DFT results

compound, symmetry, system, method, result
Nb₂S₃Te, -, "atomically thin sheet, uniaxial strain ε_xx = +0.8%, x ∥ shortest lattice vector", DFT (PBEsol), "density of states within about 0.2 eV of the Fermi level 0.812 states/eV per atom; energy relative to the unstrained cell 0.415 meV/atom; uniaxial stress, positive in tension 0.464 N/m"
MgInCl₅, Immm, -, hybrid DFT (HSE06), density 2.735 g/cm³; mean distance to the nearest neighbour 2.368 Å; lattice constant a 4.554 Å; lattice constant b 8.218 Å; lattice constant c 10.27 Å; mean distance from the Cl site to its first shell of neighbours 2.581 Å
Co6RuNi, Pmm2, -, DFT (PBEsol), density of states within about 0.2 eV of the Fermi level 1.098 states/eV per atom; spin polarisation near the Fermi level -17.65 %; largest spin moment on one atom 1.628 μB
Cs2PbF2Br4, C2/m, -, vdW-DF-cx, formation energy -1.88 eV per atom
L21 FeCo₂Ga, -, "biaxially strained by +1.6% in the (001) plane, cell otherwise fixed", PET-OMat-S (machine-learned potential), "energy relative to the unstrained cell 7.475 meV/atom; mean in-plane stress, positive in tension 6.137 GPa"
K₃NaAu₂As₂, Pm, under an applied pressure of 4 GPa, DFT (PBEsol), calculated smallest direct gap 0.870 eV
CdHgZn2Te2Se2, P1, -, DFT (PBEsol), hole mass (harmonic mean over directions) 0.088 m_e
Cs2Li4UO6, P-3m1, -, DFT (r2SCAN), calculated smallest direct gap 2.436 eV